DFT results

* monoclinic Li3Be2I7 in C2/m, no. 12: r2SCAN+rVV10 mean atomic volume 31.3 Å^3/atom
* hexagonal AgNbSe2 in P63/mmc, no. 194: HSE06 with spin-orbit coupling computed bandgap 0.35 eV